First-principles data

Q: What does hybrid DFT (HSE06) give for a neutral Au vacancy defect (next to 3 Bi and 5 Sb) in In3Au4Sb3Bi2 (Cm) (relative to the pure elements, supercell of 36 atoms) (remark: doubtful: it includes the strain energy of another functional's geometry)?
A: The defect formation energy is 0.44 eV.

Task: estimate the r²SCAN+SOC result for a neutral C interstitial in TiHf5C5N (P2/m) (relative to the pure elements, supercell of 24 atoms) (remark: doubtful: it includes the strain energy of another functional's geometry).
Answer: defect formation energy 4.20 eV

Task: estimate the MS2 result for a neutral Ta vacancy defect (site 1 of 3) in Ta5NbRu6 (C2/m) (relative to the pure elements, supercell of 24 atoms) (remark: doubtful: it includes the strain energy of another functional's geometry).
Answer: defect formation energy 3.79 eV

Task: estimate the DFT (r2SCAN) result for a neutral Ge vacancy defect in HfFe2Ge (Fm-3m) (relative to the pure elements, supercell of 32 atoms) (remark: doubtful: the run may have ended in a false, metastable or unconverged electronic or spin state).
Answer: defect formation energy 6.36 eV

Q: What does PET-OMAD-S (machine-learned potential) give for neutral Mg on the Zn site in ordered Mg0.5Zn0.5Pd (I4/mmm) (relative to the pure elements, supercell of 32 atoms)?
A: The defect formation energy is -0.13 eV.

Q: What does DFT (r2SCAN) give for neutral Nb on the W site in ordered NbW0.5Mo0.5 (P4/mmm) (relative to the pure elements, supercell of 32 atoms)?
A: The defect formation energy is 0.05 eV.

Task: estimate the DFT (LDA) result for a neutral C interstitial defect in TaRhP (P31m) (relative to the pure elements, supercell of 27 atoms) (remark: doubtful: it includes the strain energy of another functional's geometry).
Answer: defect formation energy 1.53 eV

Task: estimate the LAK result for neutral Ge on the Sn site (site 5 of 5) in Sn5Ge9 (Cm) (42-atom cell, Ge-rich growth conditions) (remark: doubtful: it includes the strain energy of another functional's geometry).
Answer: defect formation energy -0.11 eV

Task: estimate the hybrid DFT (HSE06) result for a neutral Si vacancy defect (next to 1 Si and 3 Sn) in ordered Sn0.4375Ge0.3125Si0.25 (P1) (relative to the pure elements, supercell of 32 atoms) (remark: doubtful: it includes the strain energy of another functional's geometry).
Answer: defect formation energy 1.37 eV

Q: What does hybrid DFT (HSE06) give for neutral Rh on the Co site in Y2RhCoC (P4/mmm) (relative to the pure elements, supercell of 30 atoms) (remark: doubtful: it includes the strain energy of another functional's geometry)?
A: The defect formation energy is -1.18 eV.

Q: What does vdW-DF3-opt1 give for a neutral La vacancy in La2Pt4CuSi3 (C222) (40-atom cell, from the pure elements) (remark: doubtful: it includes the strain energy of another functional's geometry)?
A: The defect formation energy is 4.77 eV.

Q: What does hybrid DFT (HSE06) give for a neutral Te vacancy defect (next to 2 Cd and 2 Zn) in ordered Cd0.25Zn0.75Te (Pmm2) (relative to the pure elements, supercell of 32 atoms) (remark: doubtful: it includes the strain energy of another functional's geometry)?
A: The defect formation energy is 2.56 eV.

Task: estimate the PBEsol+D3 result for a neutral Sr vacancy (9-fold site) in Sr2HgP2 (Cmc21) (30-atom cell, from the pure elements) (remark: doubtful: it includes the strain energy of another functional's geometry).
Answer: defect formation energy 5.15 eV

Task: estimate the DFT-PBEsol result for a neutral Ca interstitial in CaZn4Si3 (P4/mmm) (relative to the pure elements, supercell of 32 atoms).
Answer: defect formation energy 0.84 eV

Task: estimate the hybrid DFT (HSE06) result for a neutral As vacancy defect in ordered In0.5Al0.5As0.5Sb0.5 (P-4m2) (relative to the pure elements, supercell of 32 atoms) (remark: doubtful: it includes the strain energy of another functional's geometry).
Answer: defect formation energy 3.45 eV

Task: estimate the r²SCAN+SOC result for a neutral Rh vacancy defect in BaRh2B2 (I4/mmm) (relative to the pure elements, supercell of 25 atoms) (remark: doubtful: it includes the strain energy of another functional's geometry).
Answer: defect formation energy 3.90 eV

Task: estimate the r²SCAN+SOC result for a neutral Al vacancy defect (next to 8 Al and 2 Ru) in YRuAl11 (P-1) (relative to the pure elements, supercell of 26 atoms) (remark: doubtful: it includes the strain energy of another functional's geometry).
Answer: defect formation energy 0.49 eV

Q: What does MS-B86bl give for a neutral P vacancy defect (next to 2 Nb and 4 Ta) in Ta3Nb3AsP5 (Cm) (relative to the pure elements, supercell of 36 atoms) (remark: doubtful: it includes the strain energy of another functional's geometry)?
A: The defect formation energy is 4.25 eV.

Q: What does PET-MAD-S 1.6 (machine-learned potential) give for neutral Mg on the Ag site (8-fold site) in Mg3Ag4Al (R-3m) (relative to the pure elements, supercell of 32 atoms)?
A: The defect formation energy is 0.62 eV.

Task: estimate the r²SCAN+D3(BJ)-ATM result for a neutral Rh vacancy defect in IrRh (R-3m) (32-atom cell, Rh-rich growth conditions) (remark: doubtful).
Answer: defect formation energy 1.79 eV

Q: What does DFT (r2SCAN) give for a neutral Cu interstitial defect in ordered Mg0.4Zn0.6S0.8Te0.2 (Cm) (relative to the pure elements, supercell of 30 atoms)?
A: The defect formation energy is 1.98 eV.

Q: What does DFT-PBEsol give for neutral Al on the Au site (13-fold site) in SrMg2Au4Al (R-3m) (relative to the pure elements, supercell of 32 atoms)?
A: The defect formation energy is 0.90 eV.

Task: estimate the PET-OMat-S (machine-learned potential) result for neutral Se on the S site (site 1 of 3) in TaW3S3Se5 (Pm) (relative to the pure elements, supercell of 24 atoms) (remark: doubtful: it includes the strain energy of another functional's geometry).
Answer: defect formation energy 0.48 eV

Task: estimate the DFT-PBEsol result for a neutral La vacancy defect in LaRuIn5 (P4/mmm) (relative to the pure elements, supercell of 28 atoms).
Answer: defect formation energy 3.42 eV